Relaxed structures from a DFT study of these cases:
- perovskite SrTiO3 with 2 Na for Sr and 2 Nb for Ti in 8 formula units; one quasi-random cell, stress-free
- perovskite NaNbO3; stress-free

They can include metastable forms, forms that only their symmetry keeps from distorting, and reference structures, such as a clean host or a free molecule. Many lattices were held, and may come from another functional. Learned potentials proposed many of the starting structures, and made any amorphous part.

A crystal, started in the perovskite structure (NaNbSr3Ti3O12), loosely relaxed in PBEsol with the lattice free:
{"group": "Cc", "cell": {"a": 11.023, "b": 11.062, "c": 7.808, "beta": 90.09}, "sites": [["Na", "4a", 0.0109, 0.0008, 0.5117], ["Nb", "4a", 0.2572, 0.4996, 0.2533], ["O", "4a", 0.0177, 0.2707, 0.4957], ["O", "4a", 0.1266, 0.377, 0.7794], ["O", "4a", 0.13, 0.3745, 0.2128], ["O", "4a", 0.1315, 0.1275, 0.2548], ["O", "4a", 0.1345, 0.1292, 0.7421], ["O", "4a", 0.2491, 0.4657, 0.4977], ["O", "4a", 0.2579, 0.0057, 0.9986], ["O", "4a", 0.3753, 0.3714, 0.7808], ["O", "4a", 0.3787, 0.1286, 0.2545], ["O", "4a", 0.3793, 0.3766, 0.2107], ["O", "4a", 0.3826, 0.1238, 0.7417], ["O", "4a", 0.4923, 0.269, 0.4959], ["Sr", "4a", 0.2499, 0.2389, 0.0042], ["Sr", "4a", 0.2523, 0.2367, 0.5064], ["Sr", "4a", 0.4946, 0.0004, 0.5056], ["Ti", "4a", 0.0001, 0.2487, 0.7625], ["Ti", "4a", 0.0021, 0.2517, 0.2624], ["Ti", "4a", 0.2438, 0.0003, 0.2557]]}

A crystal, started in the perovskite structure (2 Na, 2 Nb, 24 O, 6 Sr and 6 Ti atoms), relaxed in PBEsol with the lattice free:
40
Lattice="7.8055 -0.0053 0.005 -0.0053 7.8153 0.0074 0.0049 0.0074 7.7999" pbc="T T T"
O 2.299 1.973 0.024
O 5.627 1.954 0.025
O 1.971 5.772 0.015
O 5.933 5.797 0.016
Sr -0.003 4 0.07
Sr 3.899 3.991 0.075
Na 7.708 7.729 0.106
Na 3.857 7.769 0.069
O 0.066 1.973 1.731
Ti 1.893 1.969 1.92
Ti 1.941 5.94 1.885
Ti 5.844 5.934 1.891
Ti 5.794 1.97 1.963
O 2.025 3.87 1.986
O 5.877 3.871 1.968
O 0.045 5.805 2.012
O 3.948 5.85 1.953
O 1.978 7.798 2.015
O 5.925 7.797 2.042
O 3.973 1.932 2.263
Sr 0.007 3.992 3.829
Sr 3.885 4.012 3.805
Sr 3.89 7.749 3.825
Sr 7.796 7.745 3.828
O 1.739 1.907 3.933
O 6.196 1.94 3.933
O 2.035 5.838 3.932
O 5.872 5.804 3.931
O 3.955 2.19 5.585
Ti 1.9 5.902 5.847
Ti 5.795 5.863 5.844
O 0.067 6.054 5.819
O 2.284 7.788 5.844
O 5.655 7.786 5.801
Nb 1.949 1.914 5.898
Nb 5.859 1.924 5.887
O 1.757 3.869 5.873
O 6.175 3.868 5.892
O 3.973 5.56 5.878
O 0.05 1.649 6.167

A crystal, started in the perovskite structure (2 Na, 2 Nb, 24 O, 6 Sr and 6 Ti atoms), relaxed in r2SCAN+rVV10 with the lattice free:
40
Lattice="7.8096 -0.005 0.0041 -0.0049 7.8238 0.0094 0.0041 0.0094 7.8058" pbc="T T T"
O 5.625 1.947 0.023
O 2.301 1.971 0.023
O 1.981 5.787 0.014
O 5.927 5.816 0.014
Sr 0.001 4.003 0.072
Sr 3.907 3.992 0.075
Na 7.72 7.739 0.12
Na 3.853 7.775 0.087
O 0.066 1.959 1.728
Ti 1.895 1.965 1.924
Ti 1.946 5.949 1.888
Ti 5.849 5.944 1.893
Ti 5.8 1.969 1.964
O 2.012 3.874 1.981
O 5.888 3.874 1.96
O 0.045 5.828 1.999
O 3.949 5.855 1.957
O 1.988 7.808 2.005
O 5.918 7.807 2.035
O 3.975 1.942 2.254
Sr 0.01 4 3.833
Sr 3.889 4.014 3.813
Sr 3.896 7.759 3.834
Sr 7.802 7.753 3.837
O 1.743 1.908 3.935
O 6.189 1.944 3.934
O 5.883 5.816 3.933
O 2.023 5.852 3.935
O 3.955 2.187 5.59
O 0.067 6.059 5.839
O 5.659 7.796 5.806
Nb 1.951 1.912 5.909
Nb 5.86 1.923 5.898
O 1.764 3.874 5.878
O 6.163 3.873 5.899
O 3.974 5.58 5.875
Ti 1.904 5.911 5.862
Ti 5.8 5.875 5.857
O 2.281 7.798 5.854
O 0.049 1.652 6.174

A crystal, started in the perovskite structure (NaNbSr3Ti3O12), relaxed in LDA with the lattice free:
{"group": "Cm", "cell": {"a": 10.932, "b": 10.961, "c": 7.706, "beta": 90.06}, "sites": [["Na", "2a", 0.0059, 0, 0.5031], ["Na", "2a", 0.013, 0, 0.0079], ["Nb", "2a", 0.2542, 0.5, 0.2475], ["Nb", "2a", 0.2554, 0.5, 0.7488], ["O", "2a", 0.2149, 0.5, 0.4947], ["O", "2a", 0.2483, 0, 0.4952], ["O", "2a", 0.2568, 0, 0.9951], ["O", "2a", 0.2946, 0.5, 0.9949], ["O", "4b", 0.0222, 0.2701, 0.4931], ["O", "4b", 0.1283, 0.3756, 0.2059], ["O", "4b", 0.129, 0.3752, 0.7809], ["O", "4b", 0.1293, 0.1292, 0.2399], ["O", "4b", 0.1296, 0.1292, 0.7484], ["O", "4b", 0.3743, 0.3708, 0.2824], ["O", "4b", 0.3753, 0.3716, 0.7037], ["O", "4b", 0.3777, 0.1247, 0.7402], ["O", "4b", 0.3778, 0.1242, 0.249], ["O", "4b", 0.483, 0.2618, 0.9934], ["Sr", "2a", 0.4858, 0, 0.5003], ["Sr", "2a", 0.4893, 0, 0.998], ["Sr", "4b", 0.2486, 0.2398, 0.4992], ["Sr", "4b", 0.2487, 0.2398, 0.9991], ["Ti", "2a", 0.2408, 0, 0.7489], ["Ti", "2a", 0.2412, 0, 0.2489], ["Ti", "4b", 0.4974, 0.2515, 0.7544], ["Ti", "4b", 0.499, 0.2495, 0.2553]]}
